DFT results

## densified amorphous SiO2, one Kr atom, at one cell's bottleneck, in a ring of 7 Si and 7 O atoms, centred 1.91 Å from the nearest atom of the undisturbed glass, closest contact Kr to O 2.63 Å
r²SCAN+rVV10 results
remark: the glass is a bond-switching model
diffusion jump length λ: 4.5 Å
largest net host-atom displacement for the hop across the barrier: 0.9 Å
barrier height of that single hop above the higher of its two minima, at coarser numerical settings: 1.58 eV
saddle-point energy of that single hop relative to its lower-energy endpoint (lower-precision settings): 1.60 eV